Calculated properties

Formula & Space group & Case & Functional & Remark & Result \\
\hline
SnGe & Amm2 & -0.5% uniaxial strain along [100] & PBEsol+SOC & - & average DOS within approximately ±0.2 eV of the Fermi level 0.394 states/eV per atom \\
YFeIn & C2/m & at 6 GPa & DFT (PBEsol) & - & average DOS within approximately ±0.2 eV of the Fermi level 0.727 states/eV per atom; spin polarisation near the Fermi level 21.74 %; highest spin magnetic moment among all atomic sites 0.534 μB \\
Ba2Mn2Rh2As3P & C2 & - & r2SCAN+rVV10 & - & average DOS within approximately ±0.2 eV of the Fermi level 0.557 states/eV per atom \\
Ni3Sn4 & C2/m & -3.6% uniaxial strain along [100] & DFT-LDA & doubtful: the average over energy may be far from the value at the Fermi level itself, and can even change the other way & average DOS within approximately ±0.2 eV of the Fermi level 0.417 states/eV per atom \\
MnCo$_2$Al & Fm-3m & -1.6% biaxial strain in the (110) plane & r2SCAN meta-GGA & - & average DOS within approximately ±0.2 eV of the Fermi level 0.481 states/eV per atom; ⟨v$_F$⟩ 1.805 10⁵ m/s; spin polarisation near the Fermi level 54.79 %; highest spin magnetic moment among all atomic sites 2.730 μB \\
Sr$_3$Mg$_4$La & P4/mmm & - & DFT (PBEsol) & - & average DOS within approximately ±0.2 eV of the Fermi level 0.937 states/eV per atom \\
Ba$_2$PtCu & R3m & -0.75% biaxial strain in the (0001) plane & HISS & - & average DOS within approximately ±0.2 eV of the Fermi level 0.737 states/eV per atom; ⟨v$_F$⟩ 3.950 10⁵ m/s; E$_{strain}$ 1.072 meV/atom; mean in-plane stress (negative in compression) -0.579 GPa \\
BaIn4P2 & C2/m & - & DFT (PBEsol) & - & average DOS within approximately ±0.2 eV of the Fermi level 0.403 states/eV per atom \\
Cu$_2$HgSnSTe$_3$ & Cm & +1% uniaxial strain along [010] & BEEF-vdW & - & average DOS within approximately ±0.2 eV of the Fermi level 0.071 states/eV per atom \\
GeSiC & Ima2 & at 3 GPa & r2SCAN+D3(BJ) & - & average DOS within approximately ±0.2 eV of the Fermi level 0.338 states/eV per atom \\
Ca$_2$ZnSb$_2$ & C2/m & -1% biaxial strain in the (010) plane & r2SCAN+SOC & - & average DOS within approximately ±0.2 eV of the Fermi level 0.073 states/eV per atom \\
Ni$_3$AgCu$_2$Al$_2$ & R3m & on the lattice of Ni3AgCu2Sn2 & r2SCAN+rVV10 & - & average DOS within approximately ±0.2 eV of the Fermi level 0.597 states/eV per atom \\